| compound | case | theory | remark | result |
|---|---|---|---|---|
| aqueous cleavage of the Si-Si bond of Si(OSiH3)(SiH3)(OH)-SiH3 (a cluster model of silicon with oxygen) by OH⁻ | explicit solvation by 3 further H2O, 1 mol dm⁻³ etchant, by an associative mechanism | LC-ωPBE-D3(BJ)/SMD//B3LYP-D4 | this method missed its lab check; the change with temperature is unreliable | log10(k$_{Eyring}$/s⁻¹) per bond at 80 °C with 1 mol/L etchant 4.6 |
| gas-phase dissociative ionization e⁻ + TaO(OMe)3 → Ta(OMe)3 + O⁺ + 2 e⁻ | - | PBE0-D3(BJ)//ωB97X-D3(BJ) | not checked against measurements | E$_{th}$ (thermochemical, 0 K) 21.66 eV |
| gaseous GaMe2(CH2tBu) | name: dimethyl(neopentyl)gallium | PBE0-D3(BJ)//ωB97X-D3(BJ) | not checked against measurements | adiabatic IP 7.86 eV |
| interstitial Ge in organosilicate glass (SiCOH) with a CH3/Si ratio of 2/3 | Fermi level at the middle of the band gap | PBEsol on r²SCAN geometries | not checked against measurements; the glass is a bond-switching model; no lower charge was tried | lowest-energy charge state 0.00 e |
| third intermediate in the aqueous cleavage of the Si-N bond of Si(OH)3-NHSi(CH3)3 (a cluster model of SiCN) by F⁻ | 3 further explicit waters, etchant at 1 mol/L, associative path; at this point: adduct | ωB97M-V/SMD//B3LYP-D4 | - | WBI(Si–N_leaving) 0.37; IAO-derived charge of the silicon center 1.85 e; IAO charge on the leaving N -0.93 e; Wiberg bond index of the newly formed Si–F bond 0.48 |
| the reaction NH3* + F* → NH2* + HF* on Ni-terminated δ-Ni2Si(100) (axes b < a < c) | - | harmonic transition-state theory on r²SCAN+rVV10//rev-vdW-DF2 | the same calculation in rev-vdW-DF2 missed its lab check on barriers | log10 of the forward rate constant in s⁻¹ at 200 °C, per site at unit coverages 1.6; log10 of the forward rate constant in s⁻¹ at 300 °C, per site at unit coverages 3.5; log10 of the forward rate constant in s⁻¹ at 400 °C, per site at unit coverages 4.9; log10 of the reverse reaction rate per site in s⁻¹ at unit coverages and 300 °C 11.6 |
| W-substitutional Ni in freestanding ML 2H-WS$_{2}$ | - | rev-vdW-DF2 | such values missed their lab check | (−/2−) level relative to the valence band maximum 2.27 eV; (−/2−) level's depth below the conduction band minimum -0.40 eV; Fermi-level position of the -1/-2 charge-state transition, with the vacuum level as zero -3.66 eV |
| Ti-doped monoclinic Hf$_{0.5}$Zr$_{0.5}$O$_{2}$ (P21/c) with 6.25% of cation sites substituted | epitaxially strained to the (111) plane of the polar phase at +1% biaxial strain, in its own lowest-energy orientation, single Hf$_{15}$Zr$_{15}$Ti$_{2}$O$_{64}$ SQS | r²SCAN+rVV10 | - | ECN(Ti) 6.1; mean bond distance of Ti to its bonded neighbours 2.021 angstrom; ECN(Hf) 6.7; mean bond distance of Hf to its bonded neighbours 2.120 angstrom; ECN(Zr) 6.7; mean bond distance of Zr to its bonded neighbours 2.130 angstrom |